Computed values

When cyclo[C(CH)CCCCHCH](ads) on Ru(10-15) is calculated with rev-vdW-DF2, the shortest bond from adsorbate C to surface Ru is 2.05 Å and the longest C-C bond length within the adsorbate is 1.47 Å.